HSE06@PBE gives a two-dimensional (2D) nanosheet of Sn₃S₄Se₂ (C2/m) (1-layer) an electron affinity (EA) of 4.95 eV.
HSE06 predicts that the (100) K₂NaI₃ surface (Immm) (9.5-Å-thick slab) has an electron affinity (EA) of 1.83 eV.
PBEsol predicts that the (100) HgTlCl surface (P4/nmm) (10.9-Å-thick slab) has an electron affinity (EA) of 4.14 eV.
r²SCAN gives the (112̄0) Hg₃ZnSe₂Te₂ surface (R3m) (4.4-Å-thick slab) an electron affinity (EA) of 3.77 eV.
r²SCAN predicts that the (112̄0) surface of nickel trifluoride (NiF₃) (R3̄) (7.2-Å-thick slab) has an electron affinity (EA) of 8.75 eV.
r2SCAN+D3(BJ) gives a two-dimensional (2D) nanosheet of titanium dichloride (TiCl₂) (C2/m) (2-layer) an electron affinity (EA) of 4.39 eV.
PBEsol predicts that the (001) Ca₂CdO₃ surface (Immm) (10.0-Å-thick slab) has an electron affinity (EA) of 1.96 eV.
HSE06 gives the (112̄0) LiBeAs surface (P6₃mc) (5.8-Å-thick slab) an electron affinity (EA) of 3.73 eV.
r²SCAN predicts that the (001) surface of Ca3CrN3 (Cmcm) (10.0 Å film) has an electron affinity (EA) of 2.74 eV.
r²SCAN predicts that the (100) surface of TlSe-type InGaTe2 (I4/mcm) (4.1 Å film) has an electron affinity (EA) of 4.50 eV.
HISS gives the (010) surface of CsK2Br3 (Immm) (6.9 Å film) an electron affinity (EA) of 1.14 eV.
r²SCAN gives the (11-20) surface of LaZnPS (R-3m) (6.5 Å film) an electron affinity (EA) of 2.79 eV.